Simulation summary

| Compound | Space group | Functional | Result |
|---|---|---|---|
| tetragonal AlLaSrGeO6 | P4mm | GGA-PBEsol | cell volume per atom 11 A^3/atom |
| tetragonal Bi2Zr10Na2N5 | I-4m2 | r²SCAN | net magnetic moment μ 0.0 μB/atom |
| KInO2 | R-3m | r2SCANh | net magnetic moment μ 0.0 μB/atom |
| rhombohedral Ru4WZrScLu(01-15) | R3m | r²SCAN | γ_surf 2.3 J/m^2 |